DFT results

1. alpha-GaN, (0001) in-plane biaxial strain of +1%: DFT-PBE lowest optical phonon at the zone centre (negative if imaginary) 138.0 cm⁻¹, mean electronic relative permittivity 6.107, long-wavelength refractive index (mean over directions) 2.471 [expt.: unstrained GaN (wurtzite, P63mc): electronic permittivity 5.35 (high-frequency), refractive index 2.4 (at 555 nm, 300 K)]